Computed values

formula  space group  case  functional  remark  result
gas-phase dissociative ionization e⁻ + ZrCl(NMe2)2 → ZrCl(NMe2) + NMe2⁺ (rearranged) + 2 e⁻  -  -  B2GP-PLYP-D3(BJ)//ωB97X-D3(BJ)  not checked against measurements; a ground state's spin is unsure  thermochemical threshold energy at 0 K 9.87 eV
zinc-blende CdTe  -  Re substituting for Cd, total spin moment of 0 μB in the +1 charge state and 1 μB in the 0 charge state, with a metastable structure in the 0 charge state  r²SCAN  a lower electronic state was found; such values missed their lab check  relaxation energy (charge +1, from the geometry of charge 0) 0.21 eV; Huang Rhys factor (charge +1, from the geometry of charge 0) 21; effective phonon energy (charge +1, along the +1/0 configuration coordinate) 9 meV; relaxation energy (charge 0, from the geometry of charge +1) 0.19 eV; Huang Rhys factor (charge 0, from the geometry of charge +1) 20; effective phonon energy (charge 0, along the +1/0 configuration coordinate) 9 meV
clean wurtzite ZnO(10$\bar{1}$0)  -  ordered monolayer of the alcohol C10H5F17O (R-OH → RO* + H*, R = 1H,1H,2H,2H-perfluorodecyl, H* on a surface anion), grafting density 1.99 molecules/nm², 1 per simulation cell  rev-vdW-DF2  this kind of calculation missed its lab check; such changes were mostly too negative  change in work function on coating (the step in the vacuum level, with no band bending) -0.51 eV
Mo(110) with no preadsorbed species  -  band of the antisymmetric stretch of H bonded to Mo and Si (mixed with the symmetric stretch of H bonded to Mo and Si; 2 modes per cell) at the reacting site before the step Cl* + SiH3* → SiH3Cl (earlier: SiH3Cl dissociates at its bond to Cl), 1.1 nm² surface cell  GGA-PBEsol  not checked against measurements  infrared intensity (per cell, field normal to the surface) 0.8 km/mol
the gas-phase ligand exchange SnHCl3 + SiH4 → SnH2Cl2 + SiH3Cl  -  -  ωB97M-V//ωB97X-D3(BJ)  -  Eckart tunneling factor at the highest transition state (100 °C) 1.1; Eckart tunneling factor at the highest transition state (200 °C) 1; Eckart tunneling factor at the highest transition state (300 °C) 1; Eckart tunneling factor at the highest transition state (400 °C) 1
Co  Fm$\bar{3}$m, No. 225  free-standing (110) slab, 1.84 nm thick,, 15-atomic-layer-thick film  GGA-PBEsol  not checked against measurements  excess energy over the bulk crystal (0 K) 0.203 eV/atom; excess energy per nominal surface area (0 K) 2.88 J/m²
one Zn atom on free-standing monolayer 1H-MoTe2 with O in place of one Te of the upper face  -  where it lands from below  r2SCAN+rVV10  this method missed its lab check  height above the sheet's mid-plane -4.58 Å
Ni$_{3}$Si  Pm$\bar{3}$m, No. 221  Mn diffusion by exchange with a vacancy, replacing nickel, with a nickel-site vacancy as its partner  optB86b-vdW on r2SCAN geometries  not checked against measurements; an upper bound; activation energies built on it missed their lab check  migration barrier (in all three dimensions) 1.01 eV; top of the highest hop in which the guest moves (above the lowest guest-vacancy pair) 0.71 eV
indium zinc oxide (amorphous, 2 In per 1 Zn)  -  In atom (bonded to 6 O at 2.08 to 2.40 Å), pristine, quenched model 3  r2SCAN with semicore states  such values missed their lab check, which had only other elements; a learned potential made the glass  quadrupole coupling C_Q of ¹¹⁵In -155 MHz
calcium-doped wurtzite ZnO (8.33% of cation sites)  -  biaxially strained (-2%) (0001) film, single Zn$_{44}$Ca$_{4}$O$_{48}$ SQS, coherent polarization reversal through the layered hexagonal phase  r²SCAN  the same calculation in r2SCAN+rVV10 missed its lab check; real films switch at far lower fields  intrinsic coercive field from the path's steepest slope (forward) 37.8 MV/cm; intrinsic coercive field from the path's steepest slope (backward) 37.7 MV/cm
breaking of the Sc-O bond in a cluster model of Sc$_{2}$O$_{3}$, Sc(OH)F(H$_{2}$O)-OSc(OH)$_{2}$(H$_{2}$O), on reaction with HF$_{2}$⁻ in the aqueous phase  -  pathway with the entering group first bound to the metal, at 1 M etchant with 3 more explicit waters  ωB97M-V/C-PCM//B3LYP-D4  this method missed its lab check; includes the metal's uptake of water; the metal may hold too few waters; forms with a further bridge, which can be much lower, were left out  Gibbs energy of the reactant complex relative to the separated reactants (25 °C) -110.4 kJ/mol; Gibbs energy of the first transition state relative to the separated reactants (Sc-F forms, 25 °C) -93.9 kJ/mol; Gibbs energy of the second transition state relative to the separated reactants (Sc-F forms, 25 °C) -121.3 kJ/mol; Gibbs energy of the third intermediate relative to the separated reactants (with the bond whole and a new group other than water on the metal, 25 °C) -136.2 kJ/mol
β-Si$_{3}$N$_{4}$  P6$_{3}$/m, No. 176  Hf-Hf pair ($\mathrm{Hf_{Si}}$–$\mathrm{Hf_{Si}}$), ground-state structure at each charge state q  HSE  not checked against measurements  relaxation volume (charge 0) 23.5 Å³; slope of the formation energy with tensile biaxial strain in the (001) plane (charge 0) -439 meV/%; slope of the formation energy with tensile strain under uniaxial stress along [100] (charge 0, minimum over orientations) -173 meV/%; slope of the formation energy with tensile strain under uniaxial stress along [100] (charge 0, maximum over orientations) -69 meV/%
rutile GeO$_{2}$  -  Ga-Si pair ($\mathrm{Ga_{Ge}}$–$\mathrm{Si_{Ge}}$), charge 0, spin 1/2, about Cs symmetry, nucleus: Si with 6 O at 1.74 to 1.84 Å, part of the defect, 1.84 Å from the atom with the most spin  PBEsol on HSE06 geometries  -  net spin on the atom (in its Voronoi cell) -0.006 electrons
monoclinic Ga$_{2}$O$_{3}$  -  Be substituting for Ga, 1 × 10²⁰ defects per cm³ on tetrahedral gallium sites, each of charge +1, excluding scattering by free electrons and holes  r2SCAN + T-matrix and Boltzmann transport  this method missed its lab check on dopants that give free carriers; the defect's scattering is probably a little low; the longest shear waves are probably too slow  mean phonon-defect scattering rate from the force-constant change alone (1 THz) 1.2 ns⁻¹
ZrSiO$_{4}$  I4$_{1}$/amd, No. 141  La-H pair ($\mathrm{La_{Zr}}$–$\mathrm{H_{i}}$), charge +1, spin 1/2, about C1 symmetry, nucleus: La with 8 O at 2.29 to 2.58 Å, part of the defect, 2.58 Å from the atom with the most spin  DD-PBE0 on HSE06 geometries  this charge is never the stable one; the isotropic part lacks core polarization  isotropic ¹³⁹La hyperfine coupling a -6.28 MHz; axial ¹³⁹La hyperfine coupling b (A∥ = a + 2b) 20.2 MHz
ZrCl$_{2}$F$_{2}$ + HF → ZrClF$_{3}$ + HCl (gas-phase protonolysis)  -  -  PBE0-D3(BJ)//ωB97X-D3(BJ)  the same calculation in ωB97M-V missed its lab check on activation energies  activation enthalpy at 298 K (from separated reactants, singlet path) -9.7 kJ/mol
low-cristobalite SiO$_{2}$(101) with 4.9 single silanol groups per square nanometre  -  reaction O-Ni(acac)* + NH3 → O-Ni(NH2)* + Hacac (co-reactant's ligand exchange; following O-H* + Ni(acac)2 → O-Ni(acac)* + Hacac; the grafted Ni is bonded to one O and one OH of the surface), 1.63 nm² supercell  HSE06-D3(BJ)//r2SCAN+rVV10  not checked against measurements  adsorption energy before reaction (negative if bound) -0.83 eV; reaction energy (from the separated reactants to the separated products, at the best site found) 1.45 eV
reaction Ti(N(CH3)2)3(Cp)* → Ti(N(CH3)2)3* + (Cp)* on Si-terminated C54-TiSi2(111) precovered with 17.6 Ti per nm²  -  supercell area of 1.82 nm²  harmonic transition-state theory on optB88-vdW//rev-vdW-DF2  the same calculation in rev-vdW-DF2 missed its lab check on clean surfaces' barriers; the program warned about an electronic state; an adsorbed state may be short-lived; may be too fast, as any rise to the separated fragments isn't counted  log10 of the forward rate constant in s⁻¹ (200 °C) 12.4; log10 of the forward rate constant in s⁻¹ (300 °C) 12.5; log10 of the forward rate constant in s⁻¹ (400 °C) 12.6
the reaction Cu(CH3C(CH2)CH3)* → Cu* + CH3C(CH2)CH3* on Al/Cu-terminated θ-CuAl2(101)  -  -  rev-vdW-DF2  this method missed its lab check  activation barrier from the adsorbed reactant 0.56 eV
Ta$_{5}$N$_{6}$  P6$_{3}$/mcm, No. 193  Ag diffusing interstitially  r²SCAN  not checked against measurements; the ideal crystal is unstable in this method; a lower path may be missing; may be a little too low, as the path may rely on the cell's periodic images  migration barrier (within the (001) plane) 3.94 eV; upper bound on the migration barrier (in all three dimensions) 6.65 eV; solution energy at the highest saddle (against bulk Ag) 8.48 eV
Al(111) with no preadsorbed species  -  band of the antisymmetric C-H stretch of CH3 bonded to N (4 modes per cell) at the reacting site after the step SiMe3* → SiMe2* + Me* (earlier: SiMe3(NMe2) dissociates at its bond to NMe2), 1.1 nm² surface cell  rev-vdW-DF2  the product may have lower forms  mean length of the stretching bonds 1.104 Å
gaseous SiMe3(vinyl)  -  name: vinyltrimethylsilane  binary-encounter-Bethe (BEB) theory on G0W0 levels//ωB97X-D3(BJ)  not checked against measurements  electron energy at the peak of the ionization cross section 69 eV
BAs (F-43m) with Ge on 6.25% of the As sites (2.3×10²¹ cm⁻³)  -  periodic array of neutral dopants, at the undoped r2SCAN lattice, no spin-orbit coupling  TASK on r2SCAN geometries  the same calculation in HSE06 missed its lab check  computed change in the band gap on doping (between the host-like band edges) -0.107 eV
reaction Al(CH3CH(CH2)CH3)2(iPr-amd)* → Al(CH3CH(CH2)CH3)(iPr-amd)* + CH3CH(CH2)CH3* on Al-terminated NiAl(100)  -  iPr-amd: N,N'-diisopropylacetamidinate  r2SCAN+rVV10//rev-vdW-DF2  the same calculation in rev-vdW-DF2 missed its lab check  activation barrier from the adsorbed reactant 0.64 eV; energy of the transition state relative to the gas-phase reactant -1.64 eV
La-substituted polar orthorhombic HfO$_{2}$ with La on 6.25% of cation sites and 1.56% of the O sites vacant to compensate it  -  (001) epitaxial film, -2% biaxial strain, alloy modeled by one Hf$_{30}$La$_{2}$O$_{63}$ SQS, polarization reversal of 32 formula units along the lowest path found without constraints  HSE06 on r2SCAN+rVV10 geometries  -  computed band gap (at the transition state) 5.15 eV
an extra Nb atom in hydrogenated amorphous silicon nitride (SiN:H) with 20% H  -  mean over cells' lowest sites  r²SCAN  not checked against measurements; the glass is a bond-switching model; the guest binds to a flaw of the glass in some cells; inside a band  transition level above valence band (+4/+3) -0.29 eV
Cu  Fm$\bar{3}$m, No. 225  random distribution of Ru on the Cu sublattice, 12.0 defects per 100 lattice sites  LDA on PBEsol geometries  -  density of states at the Fermi level 0.53 states/(eV atom)
amorphous In-Ga-Zn-O (In:Ga:Zn = 3:1:2)  -  O atom (bonded to 1 In and 3 Zn; 2.84 Å from the defect) at interstitial H (charge -1; as a hydroxyl; nearest metals In at 2.5 Å, In at 2.6 Å, Zn at 2.6 Å, Zn at 2.7 Å and Zn at 2.7 Å)  r²SCAN  not checked against measurements; a learned potential made the glass; metals trap two of the electrons, and in HSE06 such forms are almost never as stable as charge +1; includes a lasting rearrangement of the glass; without the cell's charged background, about 0.2 eV higher per unit of positive charge; with the core hole its sign may differ  initial-state O 1s binding-energy shift (relative to its element's mean in the defect-free film) -0.26 eV; initial-state O 1s binding-energy shift (relative to the same atom without the defect) 0.26 eV
clean ZrN(100) surface after uptake of 7.2 O atoms/nm²  -  removal of one surface atom as NO(g), 0.84 nm² supercell  r2SCAN+rVV10  not checked against measurements; a rebuilt layer, which a real surface needn't reach; an upper bound; the slab may be too thin  removal energy (at the easiest site found, with any ligands taken from the surface) 8.80 eV
Al$_{3}$Li  Pm$\bar{3}$m, No. 221  O-vacancy pair ($\mathrm{O_{i}}$–$\mathrm{v_{Li}}$)  r2SCAN + defect scattering theory  not checked against measurements; probably only metastable against splitting into two defects  residual resistivity in the dilute limit 7.58 μΩ cm per at.%
otherwise H-covered Si(001)-2×1  -  reaction GeH3* + H* → GeH2* + H2(g) (elimination from an adsorbed fragment; the group's H leaves with the other site's H) at the two atoms of one dimer (Ge-GeH3 and Ge-H), 2.36 nm² cell  HSE06-D3(BJ)//r2SCAN+rVV10  not checked against measurements; the path's product lies well above the lowest  reverse barrier (from the adsorbed products) 0.05 eV
the reaction HCOOH* → CHOH* + O* on Ru(0001) precovered with 1.3 hfac per nm²  -  1.59 nm² cell, hfac: hexafluoroacetylacetonate  harmonic transition-state theory on rev-vdW-DF2  this method missed its lab check on clean surfaces' barriers; any barrier to entering the layer is left out  log10 of the reaction probability per collision from the gas (300 °C, if the layer doesn't block it) -3.2